Calculated properties

Task: estimate the PBE+D3(BJ) result for In$_3$Al$_3$P$_3$SbAs$_2$ (Pm, No. 6) (remark: doubtful: it includes the strain energy of another functional's geometry).
Answer: mixing energy relative to InAlPAs and InAlPSb in the Pmm2 structure 5.997 meV/atom